Computed values

[r²SCAN] Zn4S3Se (Pm), uniaxially strained by +1.5% along [001]: hole mass (harmonic mean over directions) = 0.438 m_e, energy relative to the unstrained cell = 1.191 meV/atom, uniaxial stress, positive in tension = 1.320 GPa
[PBE] KAu3S2 (C2/m) (remark: doubtful): hole mass (harmonic mean over directions) = 1.887 m_e
[PBE] Na2PtO3 (Fddd), -1% biaxial strain in the (001) plane: hole mass (harmonic mean over directions) = 1.951 m_e, energy relative to the unstrained cell = 1.626 meV/atom, mean in-plane stress, positive in tension = -1.977 GPa
[PBEsol] KScSn2O6 (Amm2): hole mass (harmonic mean over directions) = 1.563 m_e
[r2SCAN+D3(BJ)] Cd2Zn2S3Se (R3m), uniaxially strained by +1.5% along [0001]: hole mass (harmonic mean over directions) = 0.425 m_e
[vdW-DF] anatase HfO2 (I41/amd) (remark: doubtful): hole mass (harmonic mean over directions) = 1.883 m_e
[PBE] Ga5P3As2 (R3m), (0001) biaxial strain, ε∥ = +2.4%, ε⊥ = 0: hole mass (harmonic mean over directions) = 0.100 m_e, energy relative to the unstrained cell = 13.19 meV/atom, mean in-plane stress, positive in tension = 3.784 GPa
[PBE] Hf2N2O (Cm), shear strain of +2.25% between the [010] and [100] directions: hole mass (harmonic mean over directions) = 1.278 m_e
[PBE] Ca2WMoO8 (C2), +1% (010) biaxial strain: hole mass (harmonic mean over directions) = 3.640 m_e, energy relative to the unstrained cell = 1.011 meV/atom, mean in-plane stress, positive in tension = 1.244 GPa
[PBE+D3(BJ)] In4TeSe2S (R3m) (remark: doubtful: the gap is so narrow that the bands may be inverted): hole mass (harmonic mean over directions) = 0.173 m_e
[r²SCAN] BP (P-6m2), -2% (0001) biaxial strain (remark: doubtful: the k-points may have missed a band edge, or a crossing of bands): hole mass (harmonic mean over directions) = 0.316 m_e
[r2SCAN+D3(BJ)] Al3B5N8 (Amm2), 2 GPa (remark: doubtful): hole mass (harmonic mean over directions) = 1.088 m_e